Computed values

TaP (space group P-6m2, No. 187)
functional: DFT (PBE)
density of states within about 0.4 eV of the Fermi level: 0.186 states/eV per atom

Li2HCl (space group R-3m)
functional: PET-MAD-S 1.6 (machine-learned potential)
lowest optical phonon at the zone centre (negative if imaginary): 178.7 cm⁻¹

(101)-oriented Hf2N2O surface (space group I4/mmm, No. 139), 3.7 Å film
functional: DFT (r2SCAN)
electron affinity: 1.98 eV

(100)-oriented Pt2GeSi surface (space group Pmma, No. 51), 9.9 Å film
functional: DFT-LDA
work function: 5.06 eV